Calculations on Hg<sub>Al</sub> (site 4 of 6) in IrPtNi<sub>4</sub>Al<sub>6</sub> (P1) (1 in 18) with LDA (remark: doubtful: it includes the strain energy of another functional's geometry) yield an energy of substitution of 1.68 eV.
With mBEEF, we obtain for the (100) K<sub>2</sub>MgGeS<sub>4</sub> surface (I-42m) (3.8 Å film) an E<sub>vac</sub> − E<sub>CBM</sub> of 3.09 eV.
With MACE-MPA-0 (machine-learned potential), we obtain for neutral Y<sub>In</sub> (site 3 of 3) in Y<sub>2</sub>AuIn<sub>8</sub> (Cmmm) (33-atom cell, from the pure elements) a defect formation energy of -0.40 eV.
Calculations on Sr<sub>Ba</sub> (site 2 of 3) in Ba<sub>5</sub>La<sub>3</sub>S<sub>8</sub> (R-3m) (1 in 10) with GGA-PBEsol yield an energy of substitution of -0.22 eV.
Calculations on Cd4I5Br3 (Pm) with HSE06+D3 yield a ρ<sub>calc</sub> of 5.284 g cm⁻³, a mean nearest-neighbor separation of 2.886 Å, a unit cell dimension a of 7.212 Å, a b lattice parameter of 4.199 Å, a unit cell dimension c of 13.89 Å and an angle between the a and c axes of the conventional cell of 98.49 degrees.
With mBEEF, we obtain for TiMoAl<sub>2</sub> (Imm2) a mean magnitude of the group velocity on the Fermi surface of 2.744 10⁵ m/s.
With r²SCAN, we obtain for Sn<sub>Al</sub> (site 1 of 3) in Cu<sub>4</sub>ZnAl<sub>3</sub> (Pmma) (1 in 12) a unit cell dimension a of 8.504 Å, a b lattice parameter of 5.506 Å, a unit cell dimension c of 4.484 Å, an average nearest-neighbor distance at the 12-coordinate dopant site of 2.732 Å and a relative variation of the volume per atom of 2.480 %.
With GGA-PBEsol, we obtain for MnHfAs2 (P-3m1) a formation energy from the elements of -0.57 eV/atom.
With r2SCAN+D3(BJ), we obtain for neutral Te<sub>W</sub> (next to 5 S and 1 Te) in ordered WS<sub>1.5</sub>Te<sub>0.5</sub> (P2/m) (24-atom cell) (remark: doubtful: the moment doesn't fit the electron count, so bands are partly filled on this k-mesh) a net spin magnetic moment per cell of 0.591 μ_B and a highest spin magnetic moment among all atomic sites of 0.187 μ_B.
Calculations on B<sub>48</sub>C<sub>11</sub>As (Cm) with AM05 yield a calculated max. energy gap near E<sub>F</sub> of 2.671 eV and a calculated ε(lowest unoccupied) − ε(highest occupied) of 0.000 eV.
With GGA-PBEsol, we obtain for CrNiF6 (R-3) a highest spin magnetic moment among all atomic sites of 1.770 μ_B.
With WC, we obtain for Sc<sub>5</sub>PdGa<sub>4</sub> (P4/mmm) a N(E) within ~0.2 eV of E<sub>F</sub> of 0.445 states/eV per atom.